Task: estimate the PET-MAD-S 1.6 (machine-learned potential) result for TaNbAs2P2 (space group P-1).
Answer: bulk elastic modulus 128 GPa